Simulation summary

| Formula | Symmetry | System | Functional | Remark | Result |
|---|---|---|---|---|---|
| BiIrSc | F-43m | neutral Ir vacancy (V(Ir)), 24-atom host supercell | MS0 | - | average DOS within approximately ±0.4 eV of the Fermi level 0.734 states/eV per atom |
| Cu2NiSc3(010) slab | Cmmm | 6.7 Å thick film | HSE | doubtful: it includes the strain energy of another functional's geometry | E_surf 1.41 J m-2 |
| SmOF | Pnma | - | GGA-PBEsol | - | maximum local spin moment 4.939 μ_B |
| Ti3Se4 | P63/m | Ge substituting for Ti, 1 in 12 | r²SCAN | - | substitutional energy 3.54 eV |